First-principles data

Q: What does r²SCAN ΔSCF on r²SCAN+rVV10 geometries give for an O atom (bonded to C and Si; accepting an H bond from O; one of 3 alike) of intact adsorbed Si(OEt)4 on amorphous InGaZnO4 with 6.9 OH per nm² (coverage 0.86 per nm²) (remark: not checked against measurements; one small patch, and a learned potential made the glass; the surface is metastable, as it has a lower form; partly dissociated, with a bond stretched by over 18%; a bond of the surface opens)?
A: The core-level O 1s binding-energy shift (relative to O bonded to C and Si in gaseous Si(OEt)4) is -1.45 eV, the initial-state part of the O 1s shift (relative to O bonded to C and Si in gaseous Si(OEt)4) is -0.28 eV and the final-state (screening) part of the O 1s shift (relative to O bonded to C and Si in gaseous Si(OEt)4) is -1.17 eV.